amorphous Si3N4 with 4.3 NH2 and 4.3 NH per nm², surface N atom (bonded to H and Si, and to Hf of the adsorbate; 0.9 Å below the adsorbate-free surface's top heavy atom) beside the adsorbed product of the step N-H* + HfCl4 → N-HfCl3* + HCl, coverage 0.86 per nm²; HSE06 ΔSCF on r²SCAN+rVV10 geometries (remark: its lab check passed, but had no case like this; one small patch, and a learned potential made the glass; the surface is metastable, as it has a lower form; the product may have lower forms); N 1s core-electron binding energy (CEBE) from the adsorbate-free substrate's vacuum level on a scale anchored to one measured line: 401.00 eV; ΔEB(N 1s) relative to the substrate line: -0.08 eV
amorphous Al2O3 with 7.2 OH groups/nm², N atom (in C12H33HfN4; bonded to 2 C and Hf; one of 3 alike) of reacted Hf(NEtMe)4 (turned into C12H33HfN4 (with H from the slab, on O)), adsorption density 0.45 nm⁻²; PBEsol ΔSCF on r²SCAN+rVV10 geometries (remark: its lab check passed, but had no case like this; one small patch, and a learned potential made the glass; the surface is metastable, as it has a lower form; other products may be lower); N 1s core-electron binding energy (CEBE) from the adsorbate-free substrate's vacuum level on a scale anchored to one measured line: 403.01 eV
amorphous SiO2 with 4.1 OH groups/nm², N atom (in C5H9N2, which has no bond to the surface; bonded to 3 C; one of 2 alike) of reacted 1,3-dimethylimidazol-2-ylidene (turned into C5H9N2 (with H from the slab, with no bond to the surface)), adsorption density 0.69 nm⁻²; r²SCAN ΔSCF on r²SCAN+rVV10 geometries (remark: its lab check passed, but had no case like this; one small patch, and a learned potential made the glass; the surface is metastable, as it has a lower form; other products may be lower); N 1s core-electron binding energy (CEBE) from the adsorbate-free substrate's vacuum level on a scale anchored to one measured line: 407.67 eV
bare Ru(0001), N atom (in C8H24N4Ta; bonded to 2 C and Ta; N-C 1.44 Å, N-Ta 2.07 Å) of reacted Ta(NMe2)5 (split into C8H24N4Ta (on Ru) and C2H6N (on Ru)), coverage 0.99 per nm²; r²SCAN ΔSCF on r²SCAN+rVV10 geometries (remark: its lab check passed, but had no case like this; other products may be lower; the hole is probably overscreened in this small cell; a charge-transfer final state, so the main line may lie higher); N 1s binding energy (referenced to the Fermi level, calibrated to one measured line): 397.97 eV
pristine Ir(111), N atom (bonded to 3 C, and to Ir of the surface) of intact adsorbed NMe3, adsorption density 0.98 nm⁻²; r²SCAN ΔSCF on r²SCAN+rVV10 geometries (remark: its lab check passed, but had no case like this); N 1s binding energy (referenced to the Fermi level, calibrated to one measured line): 400.01 eV
bare TiN(100), N atom (bonded to O, and to Ti of the surface) of intact adsorbed NO, coverage 0.86 per nm²; RPBE ΔSCF on r²SCAN+rVV10 geometries (remark: its lab check passed, but had no case like this); N 1s binding energy (referenced to the Fermi level, calibrated to one measured line): 397.09 eV; ΔEB(N 1s) relative to the substrate line: -0.13 eV
Si(100)-(2×1), with one NH2 and one H on each dimer, and every NH2 on the same side of the row, surface N atom (bonded to H and Si, and to Hf of the adsorbate; level with the adsorbate-free surface's top heavy atom) beside the adsorbed product of the step N-H* + HfCl4 → N-HfCl3* + HCl, coverage 0.85 per nm²; r²SCAN ΔSCF on r²SCAN+rVV10 geometries (remark: its lab check passed, but had no case like this; the product may have lower forms); N 1s core-electron binding energy (CEBE) from the adsorbate-free substrate's vacuum level on a scale anchored to one measured line: 401.26 eV
hydroxyl-covered monoclinic HfO2(001) with a bridging OH density of 7.6 × 10¹⁴ cm⁻², N atom (in C8H25HfN4; bonded to 2 C and Hf, and to Hf of the surface) of reacted Hf(NMe2)4 (turned into C8H25HfN4 (with H from the slab, on Hf and O)), adsorption density 0.95 nm⁻²; HSE06 ΔSCF on r²SCAN+rVV10 geometries (remark: its lab check passed, but had no case like this; other products may be lower); N 1s core-electron binding energy (CEBE) from the adsorbate-free substrate's vacuum level on a scale anchored to one measured line: 402.99 eV